Simulation summary

Task: estimate the DFT-PBEsol result for Rb$_{2}$MnTe$_{2}$ [Ibam].
Answer: longest Te bond length in the first coordination shell 2.719 angstrom